compound  space group  system  method  result
Hf2ZrTaW4Si4  Amm2  -  PBEsol  formation energy from the elements -0.45 eV per atom
TiAl5TaRe2  Cm  on the lattice of TiAl5TaMn2  r2SCAN  mean density of states in a window of roughly ±0.2 eV centred on E_F 0.463 states/eV per atom
ZnPb4Se4Te  #107  -  GFN1-xTB (tight binding)  average volume per atom 26.4 Å³ per atom
Pb4GeSe5  #79  -  r2SCAN  average volume per atom 28.4 Å³ per atom